Computed values

Crystal; Space group; Case; Method; Remark; Result
atomic O adsorbed on bare Si0.5Ge0.5(100), with buckled dimers (p(2×2)); -; coverage 0.82 per nm²; r2SCAN+rVV10; "one random arrangement of the alloy; a bond of the surface opens"; "deformation energy of the surface 0.94 eV; interaction energy of the deformed adsorbate and surface -7.61 eV; nonlocal dispersion term of the adsorption energy -0.07 eV; zero-point energy change on adsorption 0.09 eV; highest harmonic wavenumber of the adsorbate 935 cm-1"
beta-Ga2O3; -; O(i)-Ti(Ga) complex, in its lowest form at each charge; DD-r2SCAN; "the pair may not be bound; not checked against measurements"; "transition level above valence band (+2/+1) 1.36 eV; pressure coefficient of the transition level's height above the valence band (+2/+1) -9 meV/GPa; pressure coefficient of the transition level's depth below the conduction band (+2/+1) 53 meV/GPa"
bare Ni(111) following hydrogen adsorption, 28.9 × 10¹⁴ cm⁻² H added; -; reaction H(g) → H(surface), 0.62 nm² cell; RPBE//r2SCAN+rVV10; "r2SCAN+rVV10 missed its lab check; its electronic state is in doubt"; mean reaction energy (from zero up to this coverage) -2.42 eV
Ca/Hf co-substituted wurtzite GaN with cation-site fractions of 12.5% Ca and 12.5% Hf; -; stress-free, one quasi-random Ga36Ca6Hf6N48 cell, single domain; r2SCAN+rVV10; not checked against measurements; "piezoelectric constant e33 1.37 C/m²; piezoelectric constant e31 -0.48 C/m²; piezoelectric constant e15 -0.28 C/m²; piezoelectric constant e31,f of a clamped film -1.09 C/m²"
3C-SiC; F-43m; interstitial C, 3C polytype, charge +1, spin 1/2, about D2 symmetry, nucleus: Si with 4 C at 1.88 to 1.90 Å, 3.49 Å from the atom with the most spin, mean of 4 alike; DFT-HSE06; the isotropic part lacks core polarization; "isotropic ²⁹Si hyperfine coupling a -2.17 MHz; axial ²⁹Si hyperfine coupling b (A∥ = a + 2b) -0.35 MHz"
V_O in a-InGaZnO4 (cooling rate 270 K/ps); -; Fermi level at the conduction band minimum, against ½O2; HISS; "a learned potential made the glass; not checked against measurements"; "standard deviation over samples of the formation energy at the most stable site (charge +2) 0.32 eV; standard deviation over samples of the formation energy at the most stable site (charge 0) 0.25 eV"
Ta2C; No. 164; Cu(Ta); RPBE on r2SCAN geometries; not checked against measurements; solution energy (against bulk Cu and bulk Ta) 3.30 eV
aqueous [CeF4(OH)(H2O)]²⁻; -; octahedral, doublet; B3LYP-D4/C-PCM with no outer waters; -; "O-H bond length of the most positive H 0.970 Å; zero-point energy 97.7 kJ/mol; coordination number of Ce 6"
bare anatase TiO2(101); -; recoil ejection of O from the surface, kick along the outward normal to the O atom, which has 3 O-Ti bonds to the surface and lies 0.64 Å below the highest atom, 1.16 nm² cell at 0 K, one trajectory after a recoil of 10.32 eV; r2SCAN molecular dynamics; -; gain in potential energy (at 59.15 fs) 8.98 eV
a free-standing (010) film of 6 cation layers cut from polar orthorhombic (Pca21) Hf0.5Zr0.5O2; -; polar axis c, Hf and Zr in alternate planes, with 1 × (O added as a peroxide) on each face per 27 Å² cell; one-shot HSE06 on r2SCAN+rVV10 orbitals and geometries; "this method missed its lab check; the k-mesh can miss a band edge"; "ionisation energy (from the bulk band edge, face with the higher vacuum level) 8.52 eV; ionisation energy (from the bulk band edge, face with the lower vacuum level) 8.42 eV"
a-Si3N4 with F and NH (rearranged structure); -; recoil ejection of NH from the surface, kick along the outward normal to the group NH as a whole, which has 2 N-Si bonds to the surface and whose N lies 0.68 Å below the highest atom, 1.16 nm² cell at 0 K; RPBE on r2SCAN geometries; "not checked against measurements; a learned potential made the glass"; frozen-atom removal energy (to take neutral NH far away with every atom frozen) 6.34 eV
threefold-coordinated Si atom (O_3≡Si•) near the interface of SiO2 on polar 4H-SiC faces; -; 4.6 Å into the amorphous SiO2 from interface 1, the Si face, (0001), of 4H-SiC against SiO2, total charge 0, reaction: Si-Cl + H2O → Si-OH + HCl; DFT-r2SCAN; "one path at one site in one model; an end point may not be fully relaxed; not checked against measurements"; energy of the initial state relative to the neutral passivated site alone and H2O in the gas -0.24 eV
Al at the Σ5 symmetric tilt grain boundary on the (310) plane with [001] tilt axis in fcc Ir; -; one solute atom per 0.94 nm²; DFT-PBEsol; only its sign in r2SCAN was checked against measurements; Rice-Wang change in the work of separation per solute atom (negative if embrittling) (solute at its most stable site on either fracture surface) -0.83 eV
clean TiN(100); -; "reaction [C4H12NSi]* + Zr(NMe2)4 → NMe2* + [C4H12NSi]Zr(NMe2)3* (Zr(NMe2)4 = tetrakis(dimethylamido)zirconium) at a full inhibitor layer of bis(dimethylamino)dimethylsilane (bound by SiMe2(NMe2)2 → SiC4H12N* + C2H6N*; 1.1 per nm²), 1.78 nm² cell, gas at 10 Pa"; transition-state theory on r2SCAN+rVV10; "not checked against measurements; a higher saddle may lie on the way; from a constrained structure, not a true saddle; other bonds change too; with estimated vibrations"; log10 of the reverse rate constant in s⁻¹ (250 °C) 0.9
clean Si(001)-2x1; -; "reaction SiH3CH3(g) → SiH2CH3* + H* (dissociative adsorption; SiH2CH3 goes to the As atom and H to the Si atom) at the two atoms of one dimer (bare Si and bare As), 2.36 nm² cell"; RPBE//r2SCAN+rVV10; r2SCAN+rVV10 missed its lab check on barriers; "activation barrier (from the adsorbed state) 0.68 eV; transition-state energy (relative to the separated reactants) 0.64 eV; reverse barrier 1.35 eV"
gas-phase dissociative ionization e⁻ + Ru(EtCp)Et(CO) → Ru(EtCp)Et + CO⁺ + 2 e⁻; -; -; r2SCAN-D4//ωB97X-D3(BJ); not checked against measurements; thermochemical threshold energy at 0 K 16.39 eV
gas-phase EI fragmentation pathway SbO2F + e⁻ → SbO2 + F⁺ + 2e⁻; -; -; PBE0-D3(BJ)//ωB97X-D3(BJ); not checked against measurements; thermochemical threshold energy at 0 K 20.94 eV
amorphous HfO2 with 6.7 OH per nm²; -; etch step HCl(g) → Cl (on 1 Hf) + H (on 1 O) (HCl splitting its H-Cl bond, starting over Hf and O), 1.19 nm² cell; ωB97M-V//r2SCAN+rVV10; "not checked against measurements; one patch of a glass that a learned potential made"; "adsorption energy before reaction (negative if bound) -0.38 eV; reaction energy (from the separated reactants to the product) -1.14 eV"
reaction Al(C2H5)(hfac)* → Al(C2H5)* + hfac* on Al-terminated θ-CuAl2(001); -; hfac: hexafluoroacetylacetonate; rev-vdW-DF2; "this method missed its lab check; no saddle was found on the path"; energy of the proposed path's top above the adsorbed reactant 1.25 eV
dried amorphous SiO2, with strained, exposed Si and 1.4 free OH per nm²; -; "Xe atom (in FXe; bonded to F, and to O of the surface) of reacted XeF2 (split into FXe (on O) and F (on Si)), coverage 0.69 per nm²"; PBEsol ΔSCF on r2SCAN+rVV10 geometries; "its lab check passed, but had no case like this; one small patch, and a learned potential made the glass; the surface is metastable, as it has a lower form; other products may be lower; less sure, as electrons probably drifted into a level that the hole pulls down"; core-level Xe 3d5/2 binding energy (from the vacuum level of the adsorbate-free surface, calibrated to one measured line) 678.18 eV
the gas-phase dissociative electron attachment e⁻ + PtOF2 → PtF2⁻ + O; -; -; r2SCAN-D4//ωB97X-D3(BJ); not checked against measurements; thermochemical threshold energy at 0 K -0.03 eV
Ru(0001)-(2×2) with 0.25 ML of O in hcp sites; -; "surface Ru atom (bonded to 9 Ru, and to C of the adsorbate; 1.2 Å below the adsorbate-free surface's top heavy atom; one of 2 alike) beside reacted InMe3 (split into CH3In (on Ru) and 2 × CH3 (on Ru)), coverage 0.99 per nm²"; RPBE ΔSCF on r2SCAN+rVV10 geometries; "its lab check passed, but had no case like this; other products may be lower"; "core-level Ru 3d5/2 binding energy (from the Fermi level, calibrated to one measured line) 279.66 eV; core-level Ru 3d5/2 binding-energy shift (relative to the substrate's own line) -0.34 eV"
an O vacancy in amorphous In-Ga oxide (In:Ga = 1:1); -; mean over samples; DFT-HSE06; "a learned potential made the glass; not checked against measurements"; long-range migration barrier from the deepest site (charge +2) 1.44 eV
Sb atom occupying the N lattice site of a freestanding h-BN single layer; -; -; r2SCAN+rVV10; -; most stable charge with Fermi level in mid gap 0.00 e
LuSi; No. 63; N substituting for Si in an off-center position; DFT-PBEsol; not checked against measurements; "formation energy relative to that of N's most stable site (extreme Lu-rich limit, where a native defect costs no energy) 0.00 eV; formation energy relative to that of N's most stable site (extreme Si-rich limit, where a native defect costs no energy) 2.78 eV; formation energy relative to that of N's most stable site (chemical potentials midway between their two extremes) 1.01 eV"
an isolated pair of neutral K and Pd atoms; -; lowest electronic state found, relative to the separate atoms; scalar-relativistic r2SCAN; not checked against measurements; "interaction energy (0.6 Å apart) 897.8 eV; interaction energy (0.7 Å apart) 530.8 eV; interaction energy (0.8 Å apart) 310.2 eV; interaction energy (0.9 Å apart) 186.2 eV; interaction energy (1 Å apart) 115.4 eV; interaction energy (1.1 Å apart) 73.14 eV"
N2H4* + Cl* -> NH2NH* + HCl* on Cu (111); -; -; harmonic transition-state theory on r2SCAN+rVV10//rev-vdW-DF2; "the same calculation in rev-vdW-DF2 missed its lab check on barriers; a lower minimum lies just before the saddle"; "log10 of the forward rate constant in s⁻¹ (200 °C, per site at unit coverages) -0.1; log10 of the forward rate constant in s⁻¹ (300 °C, per site at unit coverages) 2.0; log10 of the forward rate constant in s⁻¹ (400 °C, per site at unit coverages) 3.4"
ε-NiIn; No. 191; averaged over orientations, single crystal with fully diffuse surfaces; PBEsol + a Boltzmann size-effect model; "not checked against measurements; its bulk resistivity comes from a calculation that missed its lab check"; "thin-film resistivity at 295 K (5 nm thick) 41.5 μΩ cm; thin-film resistivity at 295 K (10 nm thick) 29.4 μΩ cm; thin-film resistivity at 295 K (20 nm thick) 22.6 μΩ cm; thin-film resistivity at 295 K (50 nm thick) 18.2 μΩ cm"
Mg/Hf co-substituted wurtzite AlN with cation-site fractions of 8.33% Mg and 8.33% Hf; -; stress-free, one quasi-random Al40Mg4Hf4N48 cell, lowest unconstrained path found for polarization reversal in 48 formula units; HSE06 on r2SCAN+rVV10 geometries; not checked against measurements; switching barrier 80.3 meV per formula unit
tetragonal SrTiO3; I4/mcm; vacancy of O next to a vacancy of Sr, charge +1, spin 1/2, on the O site with 4 Sr and 2 Ti at a mean 2.49 Å, about C1 symmetry, nucleus: O with 2 Ti at 1.95 to 1.98 Å and 2 Sr at 2.60 to 2.67 Å, 2.89 Å from the atom with the most spin, mean of 2 alike; DFT-HSE06; "this charge is never the stable one; some of the distortion may be the host's own"; "isotropic ¹⁷O hyperfine coupling a -4.70 MHz; axial ¹⁷O hyperfine coupling b (A∥ = a + 2b) -4.14 MHz; quadrupole coupling eQVzz/h of ¹⁷O -1.40 MHz; field-gradient asymmetry η 0.61; net spin on the atom (in its Voronoi cell) 0.023 electrons; net s spin on the atom (in its PAW sphere) 0.001 electrons"
reaction AlH(Me-amd)* → Al(Me-amd)* + H* on Al/Ni-terminated NiAl(110); -; Me-amd: N,N'-dimethylacetamidinate; harmonic transition-state theory on rev-vdW-DF2; this method missed its lab check on barriers; "log10 of the forward rate constant in s⁻¹ (200 °C) 12.1; log10 of the forward rate constant in s⁻¹ (300 °C) 12.3; log10 of the forward rate constant in s⁻¹ (400 °C) 12.5; log10 of the backward rate constant in s⁻¹ (300 °C, per site at unit coverages) 11.4"
amorphous In-Zn mixed oxide with a molar In-to-Zn ratio of 1:3; -; "In atom (bonded to 5 O; 3.98 Å from the defect) at interstitial H (charge -1; as H on metal; nearest metals In at 2.0 Å, In at 2.1 Å, Zn at 2.4 Å, Zn at 2.6 Å and Zn at 2.7 Å)"; DFT-r2SCAN; "not checked against measurements; a learned potential made the glass; usually not the lowest form at this charge; without the cell's charged background, about 0.2 eV higher per unit of positive charge; with the core hole its sign may differ"; "initial-state In 1s binding-energy shift (relative to its element's mean in the defect-free film) -0.06 eV; initial-state In 1s binding-energy shift (relative to the same atom without the defect) -0.07 eV"